Calculated properties

Crystal	Case	Method	Result
the transition state of the gas-phase ligand exchange Pt(CH3)2F4 + Al(CH3)3 → Pt(CH3)3F3 + Al(CH3)2F	singlet path	ωB97X-D3(BJ)	magnitude of the imaginary vibrational frequency 247 cm⁻¹; Hirshfeld charge of the first reactant fragment 0.20 e
transition state of the gas-phase abstraction TaH3Cp2 + CH3 → TaH2Cp2 + CH4	doublet-state reaction	ωB97X-D3(BJ)	magnitude of the imaginary vibrational frequency 244 cm⁻¹; Hirshfeld charge of the first reactant fragment 0.03 e; spin density summed over the first reactant's atoms 0.19
saddle point for the gas-phase WH<sub>2</sub>(O)F<sub>2</sub> + SiH<sub>4</sub> → WH<sub>3</sub>(O)F + SiH<sub>3</sub>F ligand-exchange reaction	singlet PES	ωB97X-V	magnitude of the imaginary vibrational frequency 153 cm⁻¹; length of the additional W-Si bond between the two reactants 2.98 Å; Mayer bond order of the additional W–Si bond between the two reactants 0.23; Hirshfeld charge of the first reactant fragment -0.08 e
saddle point of the gas-phase WBr5 + HN(CH3)2 → W(N(CH3)2)Br4 + HBr protolysis step	along the doublet reaction coordinate	ωB97X-D3(BJ)	magnitude of the imaginary vibrational frequency 742 cm⁻¹; Hirshfeld charge of the first reactant fragment -0.13 e; spin density summed over the first reactant's atoms 1.01
SiCl<sub>3</sub>OCH<sub>3</sub> + CH<sub>3</sub>OH → SiCl<sub>2</sub>(OCH<sub>3</sub>)<sub>2</sub> + HCl protolysis transition state in the gas phase	singlet PES	ωB97X-D3(BJ)	magnitude of the imaginary vibrational frequency 178 cm⁻¹; Hirshfeld charge of the first reactant fragment -0.25 e
saddle point for the gas-phase SiH<sub>3</sub>N(CH<sub>3</sub>)<sub>2</sub> + SnCl<sub>4</sub> → SiH<sub>2</sub>ClN(CH<sub>3</sub>)<sub>2</sub> + SnHCl<sub>3</sub> ligand-exchange reaction	singlet PES	ωB97X-D3(BJ)	magnitude of the imaginary vibrational frequency 163 cm⁻¹; Hirshfeld charge of the first reactant fragment 0.11 e
transition state of the gas-phase ligand exchange Pt(MeCp)(CH3)3 + TiCl4 → Pt(MeCp)(CH3)2Cl + Ti(CH3)Cl3	singlet PES	ωB97X-D3(BJ)	magnitude of the imaginary vibrational frequency 152 cm⁻¹; length of the additional H-Ti bond between the two reactants 2.30 Å; Mayer bond order of the additional H–Ti bond between the two reactants 0.12; Hirshfeld charge of the first reactant fragment 0.49 e
the transition state of the gas-phase ligand exchange RuHCl3 + BH3 → RuH2Cl2 + BH2Cl	triplet path, step 2 of 2	ωB97X-D3(BJ)	magnitude of the imaginary vibrational frequency 236 cm⁻¹; length of the additional Ru-B bond between the two reactants 2.25 Å; Mayer bond order of the additional Ru–B bond between the two reactants 0.39; Hirshfeld charge of the first reactant fragment 0.12 e; spin density summed over the first reactant's atoms 1.88
transition structure for forming GeH<sub>3</sub> and NH<sub>3</sub> from GeH<sub>4</sub> and NH<sub>2</sub> by gas-phase abstraction	doublet-state reaction	ωB97X-D3(BJ)	magnitude of the imaginary vibrational frequency 517 cm⁻¹; Hirshfeld charge of the first reactant fragment 0.04 e; spin density summed over the first reactant's atoms 0.26
transition state of the gas-phase reaction HfCp2Cl2 + Si(NH2)4 → Hf(NH2)Cp2Cl + SiCl(NH2)3	singlet path; second reactant: a molecular model of an amino group; surface modeled: silicon nitride	ωB97X-D3(BJ)	magnitude of the imaginary vibrational frequency 98 cm⁻¹; Hirshfeld charge of the first reactant fragment 0.10 e
the transition state of the gas-phase ligand exchange Co(CH2CHCH2)(CO)3 + SiCl4 → CoCl(CO)3 + SiCl3CH2CHCH2	singlet path, step 1 of 2	ωB97X-D3(BJ)	magnitude of the imaginary vibrational frequency 112 cm⁻¹; length of the additional Co-Si bond between the two reactants 2.55 Å; Mayer bond order of the additional Co–Si bond between the two reactants 0.46; Hirshfeld charge of the first reactant fragment 0.05 e
transition structure for forming HfF<sub>3</sub> and SiCl<sub>3</sub>F from HfF<sub>4</sub> and SiCl<sub>3</sub> by gas-phase abstraction	doublet-state reaction	ωB97X-D3(BJ)	magnitude of the imaginary vibrational frequency 112 cm⁻¹; length of the shorter additional bond between the reactants (Hf-Cl) 2.65 Å; MBO(Hf–Cl) for the shorter additional inter-reactant bond 0.41; r(Hf-Cl) for the longer additional inter-reactant bond 2.69 Å; Mayer bond order of the longer additional Hf-Cl bond between the two reactants 0.38; Hirshfeld charge of the first reactant fragment -0.14 e